Computed values

With DFT (PBEsol), we obtain for ZnAgCu2 (P4/mmm) a bulk modulus B0 of 137 GPa. With MACE-MPA-0+D3(BJ) (machine-learned potential), we obtain for Sc2OS2 (Cmc2_1) a bulk modulus B0 of 109 GPa.